Computed values

* In₂Ga₂AlP₅ (Imm2): r2SCAN+D3(BJ)-ATM (remark: doubtful) conduction-band effective mass 0.38 mₑ
* Be₃SO₂ (Cmc2₁): rVV10 (remark: doubtful) conduction-band effective mass 0.75 mₑ